Compound & Space group & Functional & Volume [Å³/atom] \\
\hline
monoclinic LaZnIn & C2/m & DFT-r2SCAN & 25.4 \\
monoclinic NbV₃N₅ & Cm & DFT-PBEsol & 9.5 \\
hexagonal CaLaRh₄In₂ & P6̄m2 & PET-OMAD-S (machine-learned potential) & 19.7 \\
tetragonal Hf₃ZrO₈ & I4̄2m & WC & 11.0 \\